DFT results

Within r2SCAN, LiNbN$_2$ in Pnma is found to have a net spin moment of 0.00 μ_B/atom.

Within r2SCAN+rVV10, Ba$_2$NbO$_4$ in I4/mmm is found to have a formation energy per atom of -3.09 eV per atom.

The (112) surface of PdCu5Ga2 in P-4m2 was studied in r2SCAN, where its specific surface energy equals 1.27 J m⁻².

The (10-10) face of HfMo$_2$ in P6$_3$/mmc was studied in r2SCAN, where its H$_2$O adsorption energy ΔE$_{ads}$ in the molecular state from r2SCAN equals -1.02 eV.